rhodochrosite (MnCO3) (R-3c) by rVV10 (remark: in its own antiferromagnetic order) → net magnetization 0.00 μ_B/atom
Sr$_2$YbNbO$_6$ (P2$_1$/c, monoclinic) by LDA → net magnetization 0.10 μ_B/atom
tetragonal pentavanadium trisilicide by PBE → net magnetization 0.00 μ_B/atom
Heusler Ru$_2$MnGe by revTPSS (remark: in its own antiferromagnetic order) → net magnetization 0.00 μ_B/atom
Co$_3$Al$_2$Si$_3$O$_{12}$ (Ia$\bar{3}$d, cubic) by HSEsol (remark: in its own antiferromagnetic order) → net magnetization 0.00 μ_B/atom
orthoferrite SmFeO$_3$ (Pnma, orthorhombic) by HSEsol (remark: in its own antiferromagnetic order; 4f moments left out) → net magnetization 0.00 μ_B/atom [expt.: saturation moment per atom 0.0082 μB (orthoferrite, in a saturating field, weak ferromagnetic moment of canted antiferromagnet)]
uranium diarsenide (P4/nmm, tetragonal) by PBE0 (remark: in its own antiferromagnetic order) → net magnetization 0.00 μ_B/atom
Fe2Ge3 (P-4c2) by LDA → net magnetization 0.00 μ_B/atom
Cr$_3$B$_4$ (Immm, orthorhombic) by vdW-DF-cx → net magnetization 0.00 μ_B/atom
chromium trifluoride (R$\bar{3}$c, rhombohedral) by LDA (remark: in its own antiferromagnetic order) → net magnetization 0.00 μ_B/atom
molybdenum tribromide (Pmmn, orthorhombic) by r2SCAN0 (remark: in its own antiferromagnetic order) → net magnetization 0.00 μ_B/atom
MAX-phase V$_2$GeC by r2SCAN+rVV10 → net magnetization 0.00 μ_B/atom
C15 ZrMo$_2$ by PBE0 → net magnetization 0.05 μ_B/atom
cubic perovskite potassium manganese trifluoride (Pm$\bar{3}$m, cubic) by BLYP (remark: in its own antiferromagnetic order) → net magnetization 0.00 μ_B/atom
Fe$_4$O$_5$ (Cmcm, orthorhombic) by r2SCAN+D4 (remark: in its own antiferromagnetic order) → net magnetization 0.00 μ_B/atom
rutile nickel difluoride (P4$_2$/mnm, tetragonal) by r2SCAN+U (remark: in its own antiferromagnetic order) → net magnetization 0.00 μ_B/atom